DFT results

Pd$_{4}$Au$_{5}$, (001)-oriented film, around 12 Å thick, {100} surface in the parent cubic setting, substitutional Zn on the outermost Au sites by DFT-PBEsol => work function 4.9 eV
UHg$_{2}$ (P6/mmm, no. 191), (10$\bar{1}$0)-oriented surface, 13.2 Å thick layer by DFT-r2SCAN => work function 4.4 eV
Bi$_{2}$Sb$_{2}$Se$_{3}$Te$_{3}$, arsenic-on-selenium substitution (3-fold site) in a sheet, 1/6 substitution by DFT-PBEsol (remark: doubtful) => work function 5.2 eV
Pb6S2SeTe3 (C2/m), (010) surface, 6.6 Å film by DFT-PBEsol => work function 4.3 eV